Calculated properties

Hf2PtAl2 [P4/mbm, No. 127] by r²SCAN+SOC -> mean density of states in a window of roughly ±0.4 eV centred on EF 0.351 states/eV per atom
Ru4FeGa5 [P4/mmm], (110) surface, 4.2 Å film by PBEsol -> surface formation energy 1.9 J m-2
LaScI2Br2 [Pm, No. 6] by HSE06+D3(BJ) -> mixing energy relative to ScIBr and LaIBr in the P21/m structure 4.467 meV per atom
Ti3CoZn2(110) [P4/mmm, No. 123], 8.5 Å thick layer by r2SCAN (remark: doubtful: the reference from which the result counts may be unsound) -> surface formation energy 1.7 J m-2
CsCaHF2 [P4/mmm, No. 123], substitutional Sr on the Cs site (Sr_Cs), 1 out of 8 by PBEsol -> ΔE_sub 1.8 eV
GaB2P2Sb(11-20) [P3m1, No. 156], 5.4 Å thick layer by HSEsol (remark: doubtful: it includes the strain energy of another functional's geometry) -> surface formation energy 1.1 J m-2
Au3Cu [I4/mmm], (100) surface, 7.9 Å film by HSE06 -> E_vac − EF 4.7 eV
Zr3S2Se4 [P3m1], Sb substituting for Se (site 4 of 4), 1 in 16 by r²SCAN+D3(BJ) -> a-axis length 3.743 Å, length of lattice vector c 18.39 Å, ⟨dNN⟩ (dopant site, 3-fold coordination) 2.974 Å, atomic volume change ΔΩ/Ω0 0.700 %